C54-TiSi2 by PBE -> density of states within about 0.2 eV of the Fermi level 0.361 states/eV per atom
HfSeTe in P3m1, two-dimensional (2D) nanosheet, 4 ML by LDA -> density of states within about 0.2 eV of the Fermi level 0.231 states/eV per atom
NbSSe in P-3m1, sheet, 2 layers by PBE+D3(BJ) -> density of states within about 0.2 eV of the Fermi level 0.867 states/eV per atom
1T-TiTe2 by PBE+D3(BJ) -> density of states within about 0.2 eV of the Fermi level 0.470 states/eV per atom, mean Fermi velocity 4.610 10⁵ m/s
TaSnSe4 in P2/m by LDA -> density of states within about 0.2 eV of the Fermi level 0.403 states/eV per atom
orthorhombic Ti3Sn, (001) surface, t_film = 9.5 Å by PW91 -> density of states within about 0.2 eV of the Fermi level 1.413 states/eV per atom
PdPb2 in I4/mcm, (101) surface, 8.9 Å film by PBEsol -> density of states within about 0.2 eV of the Fermi level 0.560 states/eV per atom
Ag, slab cut parallel to the (0001) plane, ca. 10 Å thick by RPBE+D3+SOC -> density of states within about 0.2 eV of the Fermi level 0.297 states/eV per atom
TaNbN2 in P-6m2, (11-20) surface, t_film = 5.9 Å by PBE -> density of states within about 0.2 eV of the Fermi level 0.635 states/eV per atom
dhcp Cu by PBE -> density of states within about 0.2 eV of the Fermi level 0.312 states/eV per atom, mean Fermi velocity 10.22 10⁵ m/s
SiC in P6_3/mmc, (10-10) surface, t_film = 12.4 Å by PBE -> density of states within about 0.2 eV of the Fermi level 0.356 states/eV per atom
CdO in Fm-3m, (001) surface, 4.7 Å film by PBEsol -> density of states within about 0.2 eV of the Fermi level 0.114 states/eV per atom
Ca2N in R-3m, (11-20) surface, 5.3 Å film by PBE -> density of states within about 0.2 eV of the Fermi level 0.613 states/eV per atom
Hg in P6/mmm, (11-20) surface, t_film = 8.4 Å by PBE (remark: doubtful) -> density of states within about 0.2 eV of the Fermi level 0.116 states/eV per atom
Si2CGe in Pmn2_1 by WC -> density of states within about 0.2 eV of the Fermi level 0.109 states/eV per atom
α-MnTe, (10-10) surface, t_film = 7.3 Å by PBE (remark: not the ground state) -> density of states within about 0.2 eV of the Fermi level 0.598 states/eV per atom, spin polarisation near the Fermi level 14.07 %, largest spin moment on one atom 3.811 μB